Q: What does r²SCAN give for a (10-10)-oriented surface of BaCu2GeS4 (No. 152)?
A: The surface formation energy is 0.57 J m-2.

Task: estimate the r2SCAN+rVV10 result for a (151)-oriented surface of Zr2CuGe4 (No. 63).
Answer: surface formation energy 1.76 J m-2

Task: estimate the r2SCAN+rVV10 result for a (001)-oriented surface of tetragonal ZrOS (No. 129).
Answer: surface formation energy 0.70 J m-2

Q: What does r2SCAN+rVV10 give for a (210)-oriented surface of half-Heusler ZrNiSn (No. 216) (nonmagnetic calculation)?
A: The surface formation energy is 2.36 J m-2.

Task: estimate the r2SCAN+rVV10 result for the (12-1) surface of P2Se5 (P21/c).
Answer: surface formation energy 0.17 J m-2

Task: estimate the r²SCAN result for a (331)-oriented surface of G-phase Mg6Ni16Ge7 (nonmagnetic calculation).
Answer: surface formation energy 1.68 J m-2

Q: What does r²SCAN give for a (112)-oriented surface of SrCaSn (No. 62)?
A: The surface formation energy is 0.72 J m-2.

Task: estimate the r²SCAN result for the (10-10) surface of NaLi3Sr2Cd12 (P-6m2).
Answer: surface formation energy 0.58 J m-2

Task: estimate the r²SCAN result for a (110)-oriented surface of gamma-TiAl (No. 123).
Answer: surface formation energy 1.69 J m-2

Task: estimate the r²SCAN result for a (210)-oriented surface of Cs6BaCl8 (No. 225).
Answer: surface formation energy 0.20 J m-2

Task: estimate the r2SCAN+rVV10 result for a (120)-oriented surface of CdBeS2 (No. 33).
Answer: surface formation energy 0.64 J m-2

Q: What does r²SCAN give for a (021)-oriented surface of K3GaO3 (No. 12)?
A: The surface formation energy is 0.51 J m-2.

Q: What does r2SCAN+rVV10 give for the (100) surface of ZnBe2Te3 (Imm2)?
A: The surface formation energy is 0.51 J m-2.

Task: estimate the r²SCAN result for a (112)-oriented surface of AgCu2SbSe4 (No. 121).
Answer: surface formation energy 0.31 J m-2

Task: estimate the r²SCAN result for a (30-1)-oriented surface of Cu3AsSe2S2 (No. 5).
Answer: surface formation energy 0.31 J m-2

Task: estimate the r2SCAN+rVV10 result for a (10-2)-oriented surface of NbSe3 (No. 11) (remark: perhaps lowered by a distortion).
Answer: surface formation energy 0.33 J m-2

Q: What does r²SCAN give for the (101) surface of CuInTeS (I212121)?
A: The surface formation energy is 0.34 J m-2.

Q: What does r²SCAN give for a (210)-oriented surface of ZnHfN2 (No. 33) (remark: may be polar)?
A: The surface formation energy is 1.87 J m-2.

Task: estimate the r2SCAN+rVV10 result for a (110)-oriented surface of HgCd2Se2S (No. 36).
Answer: surface formation energy 0.37 J m-2

Task: estimate the r²SCAN result for a (121)-oriented surface of Na3CuO2 (No. 72).
Answer: surface formation energy 0.64 J m-2

Task: estimate the r²SCAN result for the (111) surface of ScCo3C (Pm-3m).
Answer: surface formation energy 2.30 J m-2

Q: What does LDA give for a (20-1)-oriented surface of HfMoSb4 (No. 8)?
A: The surface formation energy is 0.81 J m-2.

Q: What does r²SCAN give for a (151)-oriented surface of MnNi5 (No. 65)?
A: The surface formation energy is 2.44 J m-2.

Task: estimate the r²SCAN result for a (110)-oriented surface of LaPtGe (No. 109).
Answer: surface formation energy 1.07 J m-2